According to mTASK, the (001) surface of FeAlGe (P4/nmm) (5.5 Å film) has a WF of 3.4 eV. At the PBEsol level, a neutral Sr vacancy in SrIrCuZn (R3m) (32-atom cell) shows a density of states within about 0.4 eV of the Fermi energy of 0.444 states/eV per atom. At the HSE06 level, a Va_Ga^{×} center (site 5 of 6) in InGa6AlSb8 (P1, No. 1) (simulation box of 32 atoms) shows a computed largest eigenvalue gap in the neighborhood of the Fermi level of 0.536 eV and a computed ε(lowest unoccupied) − ε(highest occupied) of 0.000 eV. According to r²SCAN, a Cl_Br center in CaHSBr (P63mc, No. 186) (on 1 of 18 sublattice sites) has a ΔE_sub of -0.4 eV. At the HISS level, the (110) facet of HfV2O6 (C2/m, No. 12) (d_slab = 9.7 Å) (remark: doubtful: it includes the strain energy of another functional's geometry) shows a surface formation energy of 1.1 J m-2. At the optB88-vdW level, Bi substituting for Sn in Sr2Ni4SnAs3 (P-4m2) (1 in 4) (remark: doubtful: it includes the strain energy of another functional's geometry) shows a ΔE_sub of 0.6 eV. According to PBEsol, a neutral N vacancy (next to 4 In) in In3AlN4 (Pmm2) (32-atom cell) has a computed largest eigenvalue gap in the neighborhood of the Fermi level of 1.406 eV and a computed ε(lowest unoccupied) − ε(highest occupied) of 0.000 eV. According to MACE-MPA-0+D3(BJ) (machine-learned potential), CuC4NH3I (P-1) has a V/N of 13 Å^3/atom. At the PBEsol level, Sc2Ag3 (I4/mmm, No. 139) shows a lowest zone-center optical phonon frequency (negative if imaginary) of 92.66 cm^-1. According to PBEsol, a Va_Ge^{×} center in half-Heusler NbIrGe (F-43m, No. 216) (simulation box of 48 atoms) has a net spin magnetization integrated over the cell of 1.997 μB and a maximum spin magnetic moment on a single atom of 0.125 μB. According to WC, the (100) facet of LaRhGa (P4/nmm, No. 129) (d_slab = 4.3 Å) has a density of states within about 0.2 eV of the Fermi energy of 0.990 states/eV per atom. At the r2SCAN+rVV10 level, a Ni_Cu center in Cu3Sn (P63/mmc, No. 194) (on 1 of 18 sublattice sites) shows a density of states within about 0.4 eV of the Fermi energy of 0.288 states/eV per atom. At the HSE06 level, an In_Mg center (site 1 of 3) in Mg3Cd3S4Te2 (Cm, No. 8) (on 1 of 9 sublattice sites) shows a computed largest eigenvalue gap in the neighborhood of the Fermi level of 1.100 eV and a computed ε(lowest unoccupied) − ε(highest occupied) of 0.000 eV. According to PBEsol, Al2Si2O7 (C2/m, No. 12) (remark: without LO-TO splitting) has a highest optical phonon frequency at Γ of 1216 cm^-1. At the r²SCAN level, an In_Ti center in Hf2TiGeO8 (Pmmm, No. 47) (on 1 of 4 sublattice sites) shows a unit-cell parameter a of 3.097 angstrom, a lattice constant b of 6.601 angstrom, a cell length c of 6.697 angstrom, an average distance from the impurity site to the 6 nearest atoms of 2.134 angstrom and a lattice volume change on a per-atom basis of 1.717 %. According to PBEsol, the (110) surface of BeO (F-43m) (10.8 Å film) has an E_vac − E_VBM of 7.3 eV. At the PBEsol level, the (11-20) facet of Co4NiCu (P3m1, No. 156) (d_slab = 6.1 Å) shows a surface formation energy of 2.8 J m-2. At the PBEsol level, a neutral Ag-on-In antisite in Ag6InSb (Pmm2) (32-atom cell, from the pure elements) shows an E_f of 0.3 eV. According to PBEsol, the (110) surface of Ti2VFe (P4/mmm) (8.3 Å film) has a computed band-gap energy of 0.0 eV. According to SG4, La4InCl5 (P-1, No. 2) has a density of states within about 0.4 eV of the Fermi energy of 0.562 states/eV per atom. According to LDA, the (110) facet of Li2CaBr4 (C2/m, No. 12) (d_slab = 8.1 Å) (remark: doubtful: it includes the strain energy of another functional's geometry) has a surface formation energy of 0.3 J m-2. According to PBEsol+DMFT, the (001) surface of Ti2Sn (I4/mmm) (4.5 Å film) has a maximum long-time d-shell magnetic moment in the paramagnetic phase of 0.744 μB, a maximum instantaneous local moment of a d shell of 1.826 μB and a QP mass enhancement of 1.802. At the r²SCAN level, Ti4NiBi2 (I4/mcm, No. 140) shows a density of states within about 0.4 eV of the Fermi energy of 0.990 states/eV per atom. According to DD-r2SCANH, a Ni_Si center in Si2CN4 (Aea2, No. 41) (25% Ni substitution) (remark: doubtful: the run may have ended in a false, metastable or unconverged electronic or spin state) has a net spin magnetization integrated over the cell of 2 μB. According to rMS-RPBEl, a Va_Al^{×} center (next to 8 Al and 6 Cr) in Cr3Al4 (I4/mmm, No. 139) (35-site supercell, μ_Cr at the Cr-rich limit) (remark: doubtful: it includes the strain energy of another functional's geometry) has an E_f of 1.7 eV. At the r2SCAN+D3(BJ) level, an Ag_In^{×} center in Pd2AgCuIn (R3m, No. 160) (vs. pure elements, 35 atoms/cell) (remark: doubtful: it includes the strain energy of another functional's geometry) shows an E_f of -0.2 eV. According to B1WC, Ga7Te10 (R32, No. 155) has a computed largest eigenvalue gap in the neighborhood of the Fermi level of 1.718 eV and a computed ε(lowest unoccupied) − ε(highest occupied) of 1.718 eV. At the WC level, Ag2In2GeO6 (C2/m, No. 12) shows a CBM effective mass of 0.41 m0. According to HISS, the (001) facet of LaRhIn2 (Cmcm, No. 63) (d_slab = 15.8 Å) has a WF of 4.1 eV. At the r2SCAN+D3(BJ) level, a Ba_Sr^{×} center (next to 6 Ba and 6 Sr) in Ba2Sr7 (P-31m, No. 162) (simulation box of 27 atoms) shows a computed ε(lowest unoccupied) − ε(highest occupied) of 0.000 eV. According to r²SCAN, Pb substituting for In in Cu5In (P-62m) (1 in 6) has a density of states within about 0.4 eV of the Fermi energy of 0.290 states/eV per atom. According to HSE06, a (111) film of YbIn3 (thickness ≈ 8 Å, Pb substituted for the outermost In) has a computed band-gap energy of 0.0 eV.